adsorbed antimony cluster of 5 atoms on clean TiN(100), unreacted adsorbed state; RPBE (remark: the same calculation in r2SCAN+rVV10 missed its lab check); energy of the heaped or upright form less the flat-lying form: 0.54 eV
a 6-atom Rh cluster on α-cristobalite SiO2(101) with 2.4 OSiMe3 and 2.4 OH per nm², unreacted with the surface; HSE06+D3(BJ)//r²SCAN+rVV10 (remark: the same calculation in r2SCAN+rVV10 missed its lab check; may include a change of the surface itself; an atom lies within the surface; the flat form isn't level); energy of the heaped or upright form less the flat-lying form: -2.46 eV